Calculated properties

Formula; Case; Functional; Remark; Result
CF2/α-quartz SiO2(0001) (bare, Si–O–Si-terminated); coverage 0.70 per nm², intact; ωB97M-V//r2SCAN+rVV10; not checked against measurements; adsorbate binding energy E_b (more negative = stronger binding) -0.19 eV
c-CH2CH2CH2CHCH on NiAl(110) with mixed Al/Ni termination; -; rev-vdW-DF2; this method missed its lab check; "adsorption energy ΔE_ads (exothermic negative) -0.52 eV; formation energy referenced to gas-phase CH4 and H2 4.29 eV"
MoO2F adsorbed on the Mo(110) surface; -; rev-vdW-DF2; this method missed its lab check; "adsorption energy ΔE_ads (exothermic negative) -5.31 eV; formation energy relative to Mo(s), HF(g), H2O(g) and H2(g) -3.46 eV"
AlEt3 adsorbed on Si(100)-(2×1), with one H on each dimer atom; coverage 0.85 per nm², intact; rev-vdW-DF2//r2SCAN+rVV10; "not checked against measurements; counts from the monomer, though the vapour can be largely dimers"; adsorbate binding energy E_b (more negative = stronger binding) -0.67 eV